DFT results

r2SCAN+rVV10 predicts that tetragonal Cu2AlBS4 (I-4) has a formation energy from the elements of -0.70 eV atom⁻¹.
r²SCAN gives Ti3SiC2 (P63/mmc) a formation energy from the elements of -0.93 eV atom⁻¹.
r²SCAN gives rhombohedral intermetallic Ta3MnFe8 (R3m) a formation energy from the elements of -0.10 eV atom⁻¹.
r²SCAN gives double perovskite barium indium niobate a formation energy from the elements of -2.91 eV atom⁻¹.
r²SCAN gives tetragonal Na2HgSiTe4 (I-42m) a formation energy from the elements of -0.53 eV atom⁻¹.
r²SCAN gives Zn3V2O8 (Cmce) a formation energy from the elements of -2.15 eV atom⁻¹.
r²SCAN predicts that triclinic lithium silver fluoride (LiAg6F12) (P-1) has a formation energy from the elements of -1.46 eV atom⁻¹.
In the lab, ZrO2 (monoclinic, P21/c) shows a formation enthalpy of -258.1 kcal/mol. r²SCAN predicts that orthorhombic zirconium(IV) oxide (ZrO2) (Pca21) has a formation energy from the elements of -3.74 eV atom⁻¹.
HSE predicts that triclinic S12A7 (Sr12Al14O33) (P1) has a formation energy from the elements of -3.11 eV atom⁻¹.
r2SCAN+rVV10 predicts that monoclinic CaGe3Se4 (Pm) has a formation energy from the elements of -0.70 eV atom⁻¹.
r2SCANh gives Ruddlesden-Popper dibarium stannate a formation energy from the elements of -2.61 eV atom⁻¹.
r2SCAN+rVV10 gives orthorhombic calcium tin telluride (CaSn4Te5) (Immm) a formation energy from the elements of -0.59 eV atom⁻¹.
r²SCAN predicts that orthorhombic Ag2SnTe2Se (Cmc21) has a formation energy from the elements of -0.19 eV atom⁻¹.
r²SCAN predicts that Ni8Ir3 (C2/m) has a formation energy from the elements of 0.04 eV atom⁻¹.
r²SCAN predicts that La2MoO6 (I41/acd) has a formation energy from the elements of -3.18 eV atom⁻¹.
r2SCAN+rVV10 gives HfSnTe3 (Pnma) a formation energy from the elements of -0.68 eV atom⁻¹.
HSE gives orthorhombic magnesium cadmium oxide (Mg2CdO3) (Cmc21) a formation energy from the elements of -2.15 eV atom⁻¹.
r²SCAN predicts that orthorhombic NaLaSiO4 (Pnma) has a formation energy from the elements of -3.16 eV atom⁻¹.
r²SCAN gives monoclinic thallium manganese sulfide (Tl2Mn3S6) (C2/m) a formation energy from the elements of -0.75 eV atom⁻¹.
r2SCAN+U predicts that Cu3Zn(P2O7)2 (P1) has a formation energy from the elements of -2.01 eV atom⁻¹.
r²SCAN gives orthorhombic thorium rhodium arsenide (ThRh5As2) (Immm) a formation energy from the elements of -0.74 eV atom⁻¹.
As measured, NaAlO2 (Pna21) has a formation enthalpy of -273 kcal/mol (298 K). r²SCAN gives beta-sodium aluminum dioxide a formation energy from the elements of -2.81 eV atom⁻¹.
r²SCAN predicts that hexagonal sodium scandium sulfide (NaSc2S3) (P63/mmc) has a formation energy from the elements of -2.04 eV atom⁻¹.
r²SCAN gives Li2AgIn (F-43m) a formation energy from the elements of -0.32 eV atom⁻¹.